Computed values

- polar orthorhombic HfO₂ (space group Pca2_1) with 3.12% of the cations replaced by Lu and 3.12% by Ta, stress-free, one quasi-random Hf30LuTaO64 cell, lowest unconstrained path found for polarization reversal in 32 formula units: r²SCAN (remark: not checked against measurements) polarization switching barrier 63.7 meV per formula unit